VWGe4 [C2/m], -2.4% biaxial strain parallel to (100), zero out-of-plane strain by vdW-DF2 => calculated band gap 0.00 eV
LaW2SiGeC [P4mm], fixed LaCr2SiGeC cell by GGA-PBEsol => density of states within about 0.2 eV of the Fermi level 0.495 states/eV per atom, shear modulus (Hill average) 146.9 GPa, Young's modulus (Hill average) 378.9 GPa, elastic constant C11 596.6 GPa, elastic constant C12 163.2 GPa, elastic constant C13 208.4 GPa
Te2SeSO8 [Cm] by HSE => lattice constant a 13.15 Å, lattice constant b 6.638 Å, lattice constant c 4.517 Å, density 4.383 g/cm³, mean distance to the nearest neighbour 1.703 Å, β of the conventional cell 108.2 °
Mg2Al2O5 [P6_3/mmc] by TASK => hole mass (harmonic mean over directions) 2.509 m_e, median energy of the optical transitions 14.80 eV
CrIr5As [P4/mmm] by GGA-PBEsol => density of states within about 0.2 eV of the Fermi level 0.609 states/eV per atom, spin polarisation near the Fermi level 20.03 %, largest spin moment on one atom 1.067 μB, magnetocrystalline anisotropy per volume (positive for an easy axis) -3.189 MJ/m³, orbital moment of the most magnetic element 0.075 μB
CuAu-type LiBi by GGA-PBEsol => volume 23.0 Å³ per atom
AuSn4InSb4 [P2], at p = 4.5 GPa by GGA-PBEsol => volume 24.8 Å³ per atom
Pb7STe6 [R-3m], at 8 GPa by r²SCAN => volume 29.3 Å³ per atom